Simulation summary

Compound & System & Method & Remark & Core-level O 1s binding-energy shift (relative to its element's mean in the defect-free film) [eV] \\
\hline
low-density amorphous InGaZnO$_4$ (5.24 g/cm³) & O atom (neighbours Ga at 1.87 Å (which has 3 O), In at 2.11 Å (4 O), In at 2.22 Å (4 O); 2.26 Å from the defect) at an O vacancy holding one H (charge +1; as H on metal; the missing O was bonded to 1 In, 1 Ga and 1 Zn; nearest metals Ga at 1.6 Å, Zn at 2.1 Å, In at 2.5 Å, Zn at 3.0 Å and In at 3.6 Å) & LAK ΔSCF on r2SCAN geometries & not checked against measurements; a learned potential made the glass; without the cell's charged background, about 0.2 eV higher per unit of positive charge & 0.29 \\